formula & theory & remark & mass per unit volume [g/cm³] & Young modulus [GPa] & mean cationic coordination number ⟨CN⟩ & avg. bond length [angstrom] & formation energy [eV per atom] \\
\hline
amorphous Zr51Bi35La14 oxide & r2SCAN+rVV10 & a learned potential made the glass & 6.633 & 82.9 & 5.91 & 2.227 & -2.91 \\